Simulation summary

At the r2SCAN level, Sc2NiAs (Amm2) (-1% biaxial strain in the (001) plane) shows an a of 3.797 Å, a unit cell dimension b of 3.668 Å, a lattice parameter c of 10.01 Å, a density of 5.325 g/cc, a mean distance to the closest neighbouring atom of 2.589 Å and a shortest Sc nearest-neighbour distance of 2.696 Å.
According to r2SCAN, Sr2PtNi3 (R-3m) (on the lattice of Sr2PtPd3) (remark: without LO-TO splitting) has a top zone-centre optical mode of 148 1/cm.
At the PBEsol+SOC level, Hf2FeRh (P4/mmm) shows a density of states N(E) averaged over approximately E_F ± 0.2 eV of 0.644 states/eV per atom, a largest single-site spin moment (m_max) of 0.977 μB and a magnitude of the largest atomic orbital magnetic moment of 0.031 μB.
According to HSE06, Sr2Sb2O5 (C2/m) has a calculated E_g^dir of 2.648 eV.